First-principles data

formula & symmetry & system & theory & result \\
\hline
VZrS$_{2}$Te$_{2}$ & No. 156 & - & PBE+D3(BJ) & density of states N(E) averaged over approximately E$_{F}$ ± 0.2 eV 0.614 states/eV per atom; near-E$_{F}$ spin polarization -30.11 %; maximum local spin moment 0.352 μB \\
FeCoNi2 & Cm & +3% biaxial strain in the (001) plane, other dimensions held & LDA & density of states N(E) averaged over approximately E$_{F}$ ± 0.2 eV 1.058 states/eV per atom; average Fermi velocity 2.532 10⁵ m/s; near-E$_{F}$ spin polarization -64.92 %; maximum local spin moment 2.472 μB; strain energy 30.01 meV atom⁻¹; mean in-plane stress (negative in compression) 14.70 GPa \\
GeSb$_{2}$P$_{2}$I$_{2}$ & No. 160 & - & PBE & density of states N(E) averaged over approximately E$_{F}$ ± 0.2 eV 0.579 states/eV per atom \\
VNbRu$_{2}$N$_{4}$ & No. 8 & (001) biaxial strain, ε$_{∥}$ = +2.4%, ε$_{⊥}$ = 0 & PBE & density of states N(E) averaged over approximately E$_{F}$ ± 0.2 eV 0.571 states/eV per atom; strain energy 21.28 meV atom⁻¹; mean in-plane stress (negative in compression) 13.07 GPa \\
TiNb$_{2}$ZrSi$_{4}$ & No. 25 & - & PBEsol & density of states N(E) averaged over approximately E$_{F}$ ± 0.2 eV 0.567 states/eV per atom \\
NbTiSr$_{2}$O$_{6}$ & No. 123 & - & PBEsol & density of states N(E) averaged over approximately E$_{F}$ ± 0.2 eV 0.208 states/eV per atom; Voigt–Reuss–Hill shear modulus 103.8 GPa; modulus of elasticity (Hill average) 262.2 GPa; elastic stiffness coefficient c$_{11}$ 316.5 GPa; elastic stiffness coefficient c$_{12}$ 140.4 GPa; elastic stiffness coefficient c$_{13}$ 96.21 GPa \\
Al$_{2}$Cr$_{3}$TiC$_{2}$ & No. 156 & -2.4% uniaxial deformation along [11$\bar{2}$0] & LDA & density of states N(E) averaged over approximately E$_{F}$ ± 0.2 eV 0.601 states/eV per atom \\
Ni$_{2}$PdCo$_{3}$Fe$_{2}$ & No. 25 & - & PBE & density of states N(E) averaged over approximately E$_{F}$ ± 0.2 eV 0.780 states/eV per atom; near-E$_{F}$ spin polarization -59.11 %; maximum local spin moment 2.840 μB \\